Simulation summary

orthorhombic antimony selenide in No. 62, Ag substituting for Sb, 4c site, 6-fold coordinated by selenium, average site–Se distance 2.95 Å | HSE (remark: this charge state isn't settled) | distance from the Ag atom to its nearest neighbour, Se (charge -2) 2.68 Å | displacement of the Ag atom from the lattice site (charge -2) 0.67 Å | distance from the Ag atom to its nearest neighbour, Se (charge -4) 2.72 Å | displacement of the Ag atom from the lattice site (charge -4) 0.44 Å
elementary step CHCHCH* + * → C2H2* + CH* on Rh(100) | harmonic transition-state theory on RPBE//rev-vdW-DF2 | log10 of the forward rate constant in s⁻¹ (200 °C) 3.7 | log10 of the forward rate constant in s⁻¹ (300 °C) 5.4 | log10 of the forward rate constant in s⁻¹ (400 °C) 6.6 | log10 of the backward rate constant in s⁻¹ (300 °C, per site at unit coverages) -1.1
NiAl (nickel monoaluminide) in No. 221, (001)[100] shear loading, all other σ_ij = 0 | r²SCAN | distance between the Ni-Ni neighbours that the load stretches most (at 17.5% shear strain) 3.023 Å
adsorbate-free Al(111), surface Al atom (bonded to H and 7 Al; 0.1 Å below the adsorbate-free surface's top heavy atom) beside the adsorbed product of the step Et* → CH2=CH2* + H* (earlier: Et is adsorbed alone), at a coverage of 0.91/nm² | r2SCAN+rVV10 (remark: the product may have lower forms) | bond length Al-H 1.81 Å | shortest bond length Al-Al 2.73 Å | longest bond length Al-Al 2.82 Å
interstitial hydrogen close to the interface of m-HfO2(001) with amorphous SiO2, distance to interface 2 = 0.2 Å, in a-SiO2, CN(O) = 1 at q = +2, CN(Hf) = 1 and CN(Si) = 1 at q = -1 | HSE (remark: one site in one model; a metastable level; includes a wider rearrangement of the stack; its rebonding leaves an atom further out short of a bond; the H stays a proton, with its electrons on the stack's own atoms; this method missed its lab check; includes rebonding) | vertical level above valence band of monoclinic HfO2 (charge 0 to -1) 5.61 eV | relaxation energy after the vertical transition (charge 0 to -1) 1.93 eV | vertical level above valence band of monoclinic HfO2 (charge -1 to 0) 0.36 eV | relaxation energy after the vertical transition (charge -1 to 0) 3.32 eV | mass-weighted displacement ΔQ between the charge states (0/-1) 19.7 amu^½ Å
Ga_As near the Al2O3/cation-terminated In0.5Ga0.5As(001) interface, cation-terminated In0.5Ga0.5As(001)/Al2O3, lower face, interface 2, 0.7 Å inside the In0.5Ga0.5As, 2 Ga + 2 In site coordination | r²SCAN (remark: one site in one model; includes a wider rearrangement of the stack; not converged with the cell's size; its depth differs with its charge; the same calculation in HSE06 missed its lab check) | effective correlation energy U (charge -1) -0.26 eV
bare NiSi(010), in the setting Pnma, whose b is the shortest axis, surface Ni atom (bonded to 4 Si, and to S of the adsorbate; 0.3 Å above the adsorbate-free surface's top heavy atom) beside intact adsorbed BuSH, coverage 0.89 per nm² | PBEsol ΔSCF on r2SCAN+rVV10 geometries (remark: its lab check passed, but had no case like this; the thin slab distorts; the surface is metastable, as it has a lower form; its calibration, in a metal, may not carry over; at best metastable, as a reacted form is lower) | core-level Ni 2p3/2 binding energy (from the Fermi level, calibrated to one measured line) 853.05 eV
Cl-terminated Si(100)-(2×1) (one Cl per dimer atom), etch step (*Si)2(*SiCl)SiCl + ClF(g) → (*Si)2SiClF + *SiCl2 (ClF breaking the Si-Si dimer bond), A_cell = 1.18 nm² | HSE06-D3(BJ)//r2SCAN+rVV10 (remark: r2SCAN+rVV10 missed its lab check on barriers; a lower path may exist; for an etchant aimed at that atom, though a free one may go elsewhere; the molecule's second half may instead land elsewhere or escape) | reverse barrier 4.07 eV
sapphire (alumina), Mg substituting for Al paired with the Cu interstitial, charge +1, spin 1/2, about C1 symmetry, nucleus: Mg with 6 O at 1.91 to 2.08 Å and 1 Cu at 2.20 Å, part of the defect, 2.2 Å from the atom with the most spin | r2SCAN on HSE06 geometries | quadrupole coupling eQVzz/h of ²⁵Mg 0.45 MHz | net spin on the atom (in its Voronoi cell) -0.003 electrons
wurtzite-type AlN with lithium substituted on 8.33% and phosphorus on 8.33% of the cation sites, stress-free, single Al40Li4P4N48 special quasirandom structure, collective polarization reversal through the hexagonal-BN-like intermediate | r²SCAN (remark: not checked against measurements) | switching barrier 170.1 meV per formula unit | energy of the reversed state relative to the start, with the dopants left in place 10.9 meV per formula unit | spontaneous polarization (half the charge switched along c) 134.5 μC/cm²
gas-phase reaction CrO2Cl2 + CH3CH(CH3)OH → CrO2(CH3CH(CH3)O)Cl + HCl | CCSD(T)//ωB97X-D3(BJ) (remark: the same calculation in ωB97M-V missed its lab check on activation energies; its basis overbinds saddles with such heavy atoms, so the barrier is probably too low) | activation enthalpy at 298 K (from separated reactants, singlet path) 40.8 kJ/mol
an extra Pt atom in amorphous Al2O3, charge -1, Fermi level at mid-gap, mean over cells' lowest sites | HSE06 on r2SCAN geometries (remark: not checked against measurements; a learned potential made the glass) | solution energy (against a free Pt atom) -0.53 eV